Crystal & System & Theory & Remark & ¹⁷O quadrupole coupling C_Q (eQV_zz/h) [MHz] & Quadrupole asymmetry parameter η \\
\hline
amorphous InGaZnO4 of low density (4.75 g/cm³) & O atom (bonded to 1 In, 1 Ga and 2 Zn; 3.98 Å from the defect) at interstitial H (charge -1; as H on metal; nearest metals Ga at 1.7 Å, Zn at 1.8 Å, Ga at 3.1 Å, In at 3.4 Å and In at 3.5 Å) & r2SCAN & such values missed their lab check; a learned potential made the glass; usually not the lowest form at this charge & -4.38 & 0.66 \\
amorphous mixed oxide of indium, gallium and zinc in the atomic proportions 1:3:2 & O atom (bonded to 1 In and 2 Ga; 2.70 Å from the defect) at interstitial H (charge -1; as H on metal; nearest metals Zn at 1.8 Å, In at 1.8 Å, Ga at 2.6 Å, Zn at 2.9 Å and Zn at 3.0 Å) & r2SCAN & such values missed their lab check; a learned potential made the glass; usually not the lowest form at this charge & 5.70 & 0.80 \\